Q: What does HSE06 on r²SCAN geometries give for an O vacancy holding one H (charge 0; as H on metal; the missing O was bonded to 4 In; nearest metals In at 1.9 Å, In at 2.0 Å, In at 2.4 Å, In at 3.8 Å and In at 3.8 Å) in amorphous ternary oxide containing indium and gallium in a mole ratio of 3 to 1 (remark: not checked against measurements; a learned potential made the glass; it may ionize in a larger cell; this form is never the stable one in HSE06)?
A: The In, Ga and H hyperfine-induced ESR width (SD of the full spectrum about its centre) is 462.7 mT, the rms EPR linewidth ΔB_rms (whole pattern, In, Ga and H hyperfine structure, top-contributing nucleus left out) is 62.8 mT and the spin participation ratio (as a fraction of a cell of about 180 atoms) is 0.042.